First-principles data

Formula  Case  Theory  Remark  Result
clean (0001) facet of Ru  RuO4 adsorbed on a full inhibitor layer of 1,3-dimethylimidazol-2-ylidene (bound by IMe → C5H7N2* + ½ H2; 3.8 per nm²), less one molecule per cell,, 1.57 nm² supercell, gas pressure 10 Pa  transition-state theory on optB88-vdW//r2SCAN+rVV10  not checked against measurements; with estimated vibrations  log10(equilibrium coverage) of the molecularly adsorbed species at 250 °C, as a fraction of sites and with reactions neglected 0.0
clean (110) facet of W  Mo(CO)6 adsorbed on a full inhibitor layer of butylamine (bound by BuNH2 → C4H10N* + ½ H2; 6.1 per nm²), less one molecule per cell,, 1.48 nm² supercell, gas pressure 10 Pa  transition-state theory on rev-vdW-DF2//r2SCAN+rVV10  not checked against measurements; it binds more strongly between the inhibitors; rates may be too high at low temperature; with estimated vibrations  log10(equilibrium coverage) of the molecularly adsorbed species at 250 °C, as a fraction of sites and with reactions neglected -10.0
AlN(0001), with NH2 on three in four of the top Al atoms and NH3 on the rest  ethanol adsorbed, 1.00 nm² cell, gas at 10 Pa  transition-state theory on HSE06-D3(BJ)//r2SCAN+rVV10  not checked against measurements; the polar slab has an unscreened field  log10(equilibrium coverage) of the molecularly adsorbed species at 250 °C, as a fraction of sites and with reactions neglected -8.3
amorphous Al$_{2}$O$_{3}$ with 7.2 OH/nm²  MoOF4 adsorbed on a full inhibitor layer of (dimethylamino)trimethylsilane (bound by SiMe3(NMe2) + H* → SiC3H9* + C2H7N; 2.7 per nm²), less one molecule per cell,, 1.11 nm² supercell, gas pressure 10 Pa  transition-state theory on r2SCAN+rVV10  not checked against measurements; one patch of a glass that a learned potential made; the slab has a lower form; with estimated vibrations  log10(equilibrium coverage) of the molecularly adsorbed species at 400 °C, as a fraction of sites and with reactions neglected -2.5
bare TiN(100) slab  HfCl4 adsorbed on a full inhibitor layer of pyridine (bound by pyridine → C5H4N* + ½ H2; 4.5 per nm²), 1.78 nm² supercell, gas pressure 10 Pa  transition-state theory on r2SCAN+rVV10  not checked against measurements; with estimated vibrations  log10(equilibrium coverage) of the molecularly adsorbed species at 250 °C, as a fraction of sites and with reactions neglected -9.6
methylated a-SiO$_{2}$ (SiOCH model, 2.8 Si-CH$_{3}$/nm², 1.4 OH/nm²) after the reaction O-H* + MoOF$_{4}$ → O-MoOF$_{3}$* + HF  H2 adsorbed, 1.45 nm² supercell, gas pressure 10 Pa  transition-state theory on HSE06-D3(BJ)//r2SCAN+rVV10  not checked against measurements; one patch of a glass that a learned potential made; the reference surface relaxed to a lower form; the slab may have a lower form  log10(equilibrium coverage) of the molecularly adsorbed species at 250 °C, as a fraction of sites and with reactions neglected -8.5
clean TiSi$_{2}$(001) with the C54 structure  tricarbonyl(trimethylenemethane)ruthenium adsorbed on a full inhibitor layer of bis(dimethylamino)dimethylsilane (bound by SiMe2(NMe2)2 → SiC4H12N* + C2H6N*; 1.3 per nm²), 1.57 nm² supercell, gas pressure 10 Pa  transition-state theory on optB88-vdW//r2SCAN+rVV10  not checked against measurements; the slab has a lower form; with estimated vibrations  log10(equilibrium coverage) of the molecularly adsorbed species at 250 °C, as a fraction of sites and with reactions neglected -4.7
clean (110) facet of Mo  bis(ethylcyclopentadienyl)ruthenium adsorbed on a full inhibitor layer of butanethiol (bound by BuSH → C4H9S* + ½ H2; 5.9 per nm²), 1.54 nm² supercell, gas pressure 10 Pa  transition-state theory on rev-vdW-DF2//r2SCAN+rVV10  not checked against measurements; with estimated vibrations  log10(equilibrium coverage) of the molecularly adsorbed species at 250 °C, as a fraction of sites and with reactions neglected -11.0
amorphous Si$_{2}$N$_{2}$O functionalized with NH$_{2}$ at 1.7/nm², OH at 3.4/nm² and NH at 3.4/nm²  SiCl4 adsorbed, 1.18 nm² supercell, gas pressure 10 Pa  transition-state theory on optB88-vdW//r2SCAN+rVV10  not checked against measurements; one patch of a glass that a learned potential made; the slab has a lower form  log10(equilibrium coverage) of the molecularly adsorbed species at 250 °C, as a fraction of sites and with reactions neglected -7.1
a-Si$_{3}$N$_{4}$ surface bearing 4.3 NH$_{2}$ groups and 4.3 NH groups per nm²  Si2Cl6 adsorbed, 1.16 nm² supercell, gas pressure 10 Pa  transition-state theory on ωB97M-V//r2SCAN+rVV10  not checked against measurements; includes a surface proton's move; one patch of a glass that a learned potential made; the slab has a lower form  log10(equilibrium coverage) of the molecularly adsorbed species at 250 °C, as a fraction of sites and with reactions neglected -2.9
amorphous HfO$_{2}$ with 6.7 OH/nm²  (tert-butyl)(dimethylamino)dimethylsilane adsorbed, 1.19 nm² supercell, gas pressure 10 Pa  transition-state theory on r2SCAN+rVV10  not checked against measurements; one patch of a glass that a learned potential made  log10(equilibrium coverage) of the molecularly adsorbed species at 250 °C, as a fraction of sites and with reactions neglected -4.7
amorphous Ta2O5 with 4.7 OH per nm²  bis(ethylcyclopentadienyl)ruthenium adsorbed on a full inhibitor layer of acetic acid (bound by AcOH + OH* → C2H3O2* + H2O; 3.9 per nm²), less one molecule per cell,, 1.27 nm² cell, gas at 10 Pa  transition-state theory on optB88-vdW//r2SCAN+rVV10  not checked against measurements; one patch of a glass that a learned potential made; the slab has a lower form; with estimated vibrations  log10(equilibrium coverage) of the molecularly adsorbed species at 250 °C, as a fraction of sites and with reactions neglected 0.0
amorphous WO$_{3}$ with 4.1 × 10¹⁴ OH/cm² (model of W native oxide)  bis(cyclopentadienyl)dimethylhafnium adsorbed, 1.46 nm² supercell, gas pressure 10 Pa  transition-state theory on optB88-vdW//r2SCAN+rVV10  not checked against measurements; one patch of a glass that a learned potential made  log10(equilibrium coverage) of the molecularly adsorbed species at 250 °C, as a fraction of sites and with reactions neglected -4.2
clean (111) facet of Cu  bis(cyclopentadienyl)ruthenium adsorbed on a full inhibitor layer of acetylacetone (enol) (bound by Hacac → C5H7O2* + ½ H2; 2.7 per nm²), less one molecule per cell,, 1.48 nm² supercell, gas pressure 10 Pa  transition-state theory on rev-vdW-DF2//r2SCAN+rVV10  not checked against measurements; with estimated vibrations  log10(equilibrium coverage) of the molecularly adsorbed species at 250 °C, as a fraction of sites and with reactions neglected -5.1